At the PBE level, Zr substituting for Ta in M'-YTaO4 [P2/c] (1 in 4) shows a total magnetic moment per cell of 0.979 μB and a maximum atom-resolved spin moment of 0.172 μB.

According to LDA, an Ag dopant on a Zn site (site 4 of 6) in Zn3MgO4 [P3m1, no. 156] (doped with 16.7% silver) has a total magnetic moment per cell of 0.994 μB and a maximum atom-resolved spin moment of 0.380 μB.

At the PBEsol level, a neutral Mg monovacancy (site 2 of 3) in ZnMg5S6 [Cmmm, no. 65] (24 atoms per supercell) (remark: doubtful: the moment doesn't fit the electron count, so bands are partly filled on this k-mesh) shows a total magnetic moment per cell of 0.725 μB and a maximum atom-resolved spin moment of 0.079 μB.

At the PBEsol level, a neutral Al monovacancy (site 3 of 3) in Al3Ga2InN6 [P3m1, no. 156] (36 atoms per supercell) (remark: doubtful: the moment doesn't fit the electron count, so bands are partly filled on this k-mesh) shows a total magnetic moment per cell of 2.75 μB and a maximum atom-resolved spin moment of 0.422 μB.

At the PBE+D3(BJ) level, a neutral Al monovacancy in zincblende aluminum arsenide [F-43m, no. 216] (32 atoms per supercell) (remark: doubtful: the moment doesn't fit the electron count, so bands are partly filled on this k-mesh) shows a total magnetic moment per cell of 1.889 μB and a maximum atom-resolved spin moment of 0.359 μB.

At the LDA level, a neutral In monovacancy in InCuGeSe4 [I-4, no. 82] (35 atoms per supercell) (remark: doubtful: the moment doesn't fit the electron count, so bands are partly filled on this k-mesh) shows a total magnetic moment per cell of 1.806 μB and a maximum atom-resolved spin moment of 0.215 μB.

According to LDA, a B dopant on a C site in sodium carbonate [C2/m, no. 12] (doped with 25% boron) (remark: doubtful: the moment doesn't fit the electron count, so bands are partly filled on this k-mesh) has a total magnetic moment per cell of 0.896 μB and a maximum atom-resolved spin moment of 0.282 μB.

According to LAK, a neutral Fe monovacancy (site 3 of 3) in Fe2TiBa3O9 [P-3m1, no. 164] (30 atoms per supercell) has a total magnetic moment per cell of 8.06 μB and a maximum atom-resolved spin moment of 2.724 μB.

According to PBEsol, a N dopant on an O site (next to 2 Hf) in SnHf2Ba3O9 [P-3m1, no. 164] (1-in-18 replacement) has a total magnetic moment per cell of 1 μB and a maximum atom-resolved spin moment of 0.599 μB.

According to PBE, a neutral O vacancy (site 2 of 5) in AlPb2TaO6 [Pmm2] (40-atom cell) (remark: doubtful) has a total magnetic moment per cell of 0.205 μB and a maximum atom-resolved spin moment of 0.032 μB.

At the rVV10 level, a neutral In monovacancy in Al3InO6 [R3, no. 146] (40 atoms per supercell) shows a total magnetic moment per cell of 2.999 μB and a maximum atom-resolved spin moment of 0.427 μB.

According to HSEsol, an As dopant on an O site (site 2 of 2) in aluminum monoxycarbide [Ima2, no. 46] (1-in-8 replacement) (remark: doubtful) has a total magnetic moment per cell of 0.002 μB and a maximum atom-resolved spin moment of 0.000 μB.

According to TPSS, a Ca dopant on an Y site in yttrium niobate [P2/c, no. 13] (1-in-4 replacement) has a total magnetic moment per cell of 0.947 μB and a maximum atom-resolved spin moment of 0.067 μB.

At the PBE+D3(BJ) level, neutral Sb on the Se site (next to 3 Sb) in BiSb3Se3Te3 [Cm, no. 8] (30 atoms per supercell) (remark: doubtful) shows a total magnetic moment per cell of 0.003 μB and a maximum atom-resolved spin moment of 0.000 μB.

At the PBEsol level, a neutral B monovacancy (site 4 of 5) in Al3B5N8 [Cm, no. 8] (32 atoms per supercell) shows a total magnetic moment per cell of 1.063 μB and a maximum atom-resolved spin moment of 0.190 μB.

According to PBE+D3(BJ), a Pb dopant on a Sb site in antimony sulfobromide [Pnma, no. 62] (doped with 12.5% lead) (remark: doubtful: the moment doesn't fit the electron count, so bands are partly filled on this k-mesh) has a total magnetic moment per cell of 0.703 μB and a maximum atom-resolved spin moment of 0.093 μB.